Calculated properties

We ran r2SCAN+rVV10 on a shorted capacitor of monoclinic (P21/c) Hf0.5Zr0.5O2 (001) between Ni(001) electrodes (8 cation planes thick, ordered alloy, clamped to the polar phase's lattice, twofold axis a along the polar phase's long axis, fcc Ni strained to fit the film, abrupt single-domain model, at the narrower of its two interfaces) (remark: not checked against measurements) and found that its 2D density of O(film)···Ni(electrode) close contacts is 11.4 per nm², its closest O(film)···Ni(electrode) contact is 1.93 Å, its average O(film)–Ni(electrode) bond length is 1.97 Å, its 2D density of Hf(film)···Ni(electrode) close contacts is 17.0 per nm², its closest Hf(film)···Ni(electrode) contact is 2.60 Å and its average Hf(film)–Ni(electrode) bond length is 3.15 Å.